Task: estimate the r2SCAN+rVV10 result for InTaS4 (space group P1).
Answer: site magnetic moment (max.) 0.32 μ_B, saturation magnetisation μ_0M_s 0.00 T, magnitude of the spin polarization at the Fermi level 0.00 % and ferromagnetic stabilization energy relative to the lowest competing magnetic order -27 meV per magnetic atom

Task: estimate the the RPA on the bulk modulus (on r2SCAN's orbitals) result for Re4Os5B (space group P-6m2).
Answer: RPA bulk modulus 391 GPa